DFT results

formula; space group; method; net spin moment [μ_B/atom]
Cs7LiGe8; Pa-3, No. 205; r2SCAN; 0.00